MgScHfTiO$_6$ (R3, rhombohedral) by r²SCAN -> D$_{calc}$ 5.73 g/cm^3, energy above the lowest-energy combination of other phases 71 meV per atom, energy of cohesion 6.80 eV per atom
TcCo$_2$Zn (I4/mmm, tetragonal) by GGA-PBEsol -> D$_{calc}$ 10.05 g/cm^3, energy above the lowest-energy combination of other phases 165 meV per atom, D(E$_F$) 1.33 per eV per atom
BaNi$_2$TiO$_6$ (I4/mcm, tetragonal) by r²SCAN+U -> D$_{calc}$ 4.97 g/cm^3, energy above the lowest-energy combination of other phases 292 meV per atom, D(E$_F$) 0.13 per eV per atom
Ba2Zn4Mn2As2Te5 (I-4m2) by r²SCAN+rVV10 -> D$_{calc}$ 5.68 g/cm^3, energy above the lowest-energy combination of other phases 84 meV per atom, energy of cohesion 3.27 eV per atom
ZnGaN$_2$ (Pna2$_1$, orthorhombic) by r²SCAN -> D$_{calc}$ 5.85 g/cm^3, energy above the lowest-energy combination of other phases 310 meV per atom, energy of cohesion 3.50 eV per atom, D(E$_F$) 0.54 per eV per atom
InZrTaN4 (R3m, rhombohedral) by r²SCAN -> D$_{calc}$ 7.80 g/cm^3, energy of cohesion 6.02 eV per atom, D(E$_F$) 0.10 per eV per atom
SrCa$_3$Ti$_3$VN$_8$ (P2$_1$/m, monoclinic) by r²SCAN -> D$_{calc}$ 3.96 g/cm^3, energy above the lowest-energy combination of other phases 45 meV per atom, energy of cohesion 5.61 eV per atom, D(E$_F$) 0.09 per eV per atom
ZnAu$_3$GaSe$_4$ (P1, triclinic) by r²SCAN+rVV10 -> D$_{calc}$ 8.12 g/cm^3, energy above the lowest-energy combination of other phases 147 meV per atom, energy of cohesion 3.27 eV per atom